orthorhombic Zr3InN (space group Cmcm), (010) face / DFT (r2SCAN) / surface formation energy 1.76 J/m²
tetragonal VW4Ge2Si (space group I4/mcm), (310) face / DFT (r2SCAN) / workfunction 4.33 eV
tetragonal HfTiGe2AsTe (space group P4/nmm) / r2SCAN+rVV10 / bulk modulus 67 GPa
orthorhombic ErRu2H5 (space group Cmmm) / DFT (r2SCAN) (remark: 4f moments left out; the magnetic order is undecided) / maximum on-site magnetic moment 0.24 Bohr magnetons / saturation magnetisation μ_0M_s 0.15 T / spin polarization ratio at the Fermi energy (absolute value) 31 % / lowest energy among non-FM spin configurations, referenced to FM 1 meV per magnetic atom
hexagonal CsSc12Te15 (space group P-62m) / r2SCAN+rVV10 / G 14 GPa / E 36 GPa
tetragonal Ca4HfO4 (space group P4/nmm) / DFT (r2SCAN) / volume per atom 14.9 A^3/atom
Sr23AgZr4O32 (space group Cmmm) / PBE0 / calculated band gap 1.57 eV
trigonal BiGa2O3F3 (space group P31m) / r2SCAN+rVV10 / formation enthalpy -2.34 eV per atom